Computed values

- WCo2Ni2Si7 in R3m, Ga substituting for Si (next to 1 Co, 3 Ni, 3 Si and 3 W), 14.3% Ga: r2SCAN N(E) within ~0.4 eV of E$_{F}$ 0.240 states/eV per atom
- NaCl-type CaTe (001), 12.6 Å film: PET-OMAD-S (machine-learned potential) specific surface energy 0.32 J m⁻²
- rhombohedral InGa$_{2}$Al$_{2}$N$_{5}$ in R3m, neutral gallium vacancy (V$_{\mathrm{Ga}}$) (site 2 of 2), 30-atom cell, from the pure elements: PBEsol E$_{form}$ 7.21 eV
- rhombohedral ZnCdSe$_{2}$ in R3m: PBEsol length of lattice vector a 4.132 Å, lattice parameter c 20.45 Å